First-principles data

Task: estimate the PBEsol (partly with r²SCAN force constants) + T-matrix and Boltzmann transport result for interstitial silicon in c-boron nitride (electrically neutral, 1x10^20 defects/cc) (remark: the same calculation in r2SCAN missed its lab check; from a small supercell, whose images affect the defect strongly).
Answer: lattice thermal conductivity at 300 K (free paths limited by boundaries to 20 nm) 48.8 W/(m K), lattice thermal conductivity at 300 K (free paths limited by boundaries to 100 nm) 99.1 W/(m K) and lattice thermal conductivity at 300 K (free paths limited by boundaries to 1000 nm) 146 W/(m K)

Task: estimate the PBEsol (partly with r²SCAN force constants) + T-matrix and Boltzmann transport result for substitutional selenium on the nitrogen site in wurtzite aluminum nitride in #186 (defects of charge -1 at 1×10²⁰ cm⁻³, no scattering by free electrons or holes, mean over crystal directions) (remark: the same calculation in r2SCAN missed its lab check on dopants that give free carriers; the defect's scattering is probably a little low).
Answer: lattice thermal conductivity at 300 K (free paths limited by boundaries to 20 nm) 23.4 W/(m K), lattice thermal conductivity at 300 K (free paths limited by boundaries to 100 nm) 42.0 W/(m K) and lattice thermal conductivity at 300 K (free paths limited by boundaries to 1000 nm) 63.6 W/(m K)

Task: estimate the PBEsol (partly with r²SCAN force constants) + T-matrix and Boltzmann transport result for substitutional germanium on the phosphorus site in cubic aluminum phosphide (q = -1, without phonon-carrier scattering) (remark: the same calculation in r2SCAN missed its lab check on dopants that give free carriers; the defect's scattering is probably a little low).
Answer: lattice thermal conductivity at 300 K (1e17 defects/cm³) 82.5 W/(m K), lattice thermal conductivity at 300 K (1e18 defects/cm³) 81.2 W/(m K), lattice thermal conductivity at 300 K (1e19 defects/cm³) 72.4 W/(m K), lattice thermal conductivity at 300 K (1e20 defects/cm³) 47.7 W/(m K) and lattice thermal conductivity at 300 K (1e21 defects/cm³) 21.0 W/(m K)

Task: estimate the PBEsol (partly with r²SCAN force constants) + T-matrix and Boltzmann transport result for a substitutional magnesium dopant in germanium-I (q = -2, defect density 1×10²⁰ cm⁻³, without phonon-carrier scattering) (remark: the same calculation in r2SCAN missed its lab check on dopants that give free carriers; the host's gap nearly or wholly closes in this functional; sensitive to a small gap between the defect's levels).
Answer: lattice thermal conductivity at 300 K (with only the defect's mass change) 45.5 W/(m K) and lattice thermal conductivity at 300 K (with only the defect's force-constant change) 27.9 W/(m K)

Q: What does PBEsol (partly with r²SCAN force constants) + T-matrix and Boltzmann transport give for substitutional zinc on the magnesium site in rock-salt magnesium oxide (electrically neutral, 1x10^20 defects/cc) (remark: the same calculation in r2SCAN missed its lab check)?
A: The lattice thermal conductivity at 300 K (free paths limited by boundaries to 20 nm) is 18.4 W/(m K), the lattice thermal conductivity at 300 K (free paths limited by boundaries to 100 nm) is 29.0 W/(m K) and the lattice thermal conductivity at 300 K (free paths limited by boundaries to 1000 nm) is 38.0 W/(m K).

Q: What does HSE06 (partly with r²SCAN force constants) + T-matrix and Boltzmann transport give for Zn on Ga's site in zinc-blende GaSb in F-43m (charge -1, no free-carrier scattering) (remark: the same calculation in r2SCAN missed its lab check on dopants that give free carriers; the defect's scattering is probably a little low)?
A: The lattice thermal conductivity at 300 K (1e17 defects/cm³) is 40.8 W/(m K), the lattice thermal conductivity at 300 K (1e18 defects/cm³) is 40.7 W/(m K), the lattice thermal conductivity at 300 K (1e19 defects/cm³) is 40.2 W/(m K), the lattice thermal conductivity at 300 K (1e20 defects/cm³) is 36.0 W/(m K) and the lattice thermal conductivity at 300 K (1e21 defects/cm³) is 22.5 W/(m K).

Q: What does r²SCAN + T-matrix and Boltzmann transport give for substitutional arsenic on the zinc site in wurtzite zinc oxide in #186 (defects of charge +3 at 1×10²⁰ cm⁻³, no scattering by free electrons or holes, mean over crystal directions) (remark: this method missed its lab check on dopants that give free carriers)?
A: The lattice thermal conductivity at 300 K (with only the defect's mass change) is 47.7 W/(m K).

Task: estimate the r²SCAN + T-matrix and Boltzmann transport result for N on C's site in C in Fd-3m (neutral, 1 unpaired electron, 1e20 defects/cm³) (remark: this method missed its lab check; leaves out scattering by the defect's spin or reorientation).
Answer: lattice thermal conductivity at 300 K (free paths limited by boundaries to 20 nm) 69.1 W/(m K), lattice thermal conductivity at 300 K (free paths limited by boundaries to 100 nm) 218 W/(m K) and lattice thermal conductivity at 300 K (free paths limited by boundaries to 1000 nm) 557 W/(m K)

Q: What does r²SCAN + T-matrix and Boltzmann transport give for interstitial carbon in cubic boron arsenide (charge state +1, 1 unpaired electron, free-carrier scattering neglected, defect concentration 1 × 10²⁰ cm⁻³) (remark: this method missed its lab check on dopants that give free carriers; leaves out scattering by the defect's spin or reorientation)?
A: The lattice thermal conductivity at 300 K (free paths limited by boundaries to 20 nm) is 19.1 W/(m K), the lattice thermal conductivity at 300 K (free paths limited by boundaries to 100 nm) is 50.8 W/(m K) and the lattice thermal conductivity at 300 K (free paths limited by boundaries to 1000 nm) is 95.6 W/(m K).

Task: estimate the r²SCAN + T-matrix and Boltzmann transport result for substitutional arsenic on the zinc site in indium gallium zinc oxide (ZnInGaO4) in #160 (ordered cell, q = +1, no phonon-electron scattering, n_def = 1e20 cm⁻³, isotropic average) (remark: this method missed its lab check on dopants that give free carriers; the defect's scattering is probably a little low; the real, disordered material conducts heat much less well).
Answer: lattice thermal conductivity at 300 K (free paths limited by boundaries to 20 nm) 4.66 W/(m K), lattice thermal conductivity at 300 K (free paths limited by boundaries to 100 nm) 7.33 W/(m K) and lattice thermal conductivity at 300 K (free paths limited by boundaries to 1000 nm) 11.7 W/(m K)

Q: What does r²SCAN + T-matrix and Boltzmann transport give for substitutional sodium on the aluminum site in alpha-alumina in #167 (defects of charge -2 at 1×10²⁰ cm⁻³, no scattering by free electrons or holes, mean over crystal directions) (remark: this method missed its lab check on dopants that give free carriers; the defect's scattering is probably a little low)?
A: The lattice thermal conductivity at 300 K (free paths limited by boundaries to 20 nm) is 11.5 W/(m K), the lattice thermal conductivity at 300 K (free paths limited by boundaries to 100 nm) is 19.0 W/(m K) and the lattice thermal conductivity at 300 K (free paths limited by boundaries to 1000 nm) is 28.4 W/(m K).

Q: What does r²SCAN + T-matrix and Boltzmann transport give for substitutional selenium on the nitrogen site in wurtzite gallium nitride in #186 (defects of charge +1 at 1×10²⁰ cm⁻³, no scattering by free electrons or holes, mean over crystal directions) (remark: this method missed its lab check on dopants that give free carriers; the defect's scattering is probably a little low)?
A: The lattice thermal conductivity at 300 K (free paths limited by boundaries to 20 nm) is 16.1 W/(m K), the lattice thermal conductivity at 300 K (free paths limited by boundaries to 100 nm) is 35.6 W/(m K) and the lattice thermal conductivity at 300 K (free paths limited by boundaries to 1000 nm) is 68.8 W/(m K).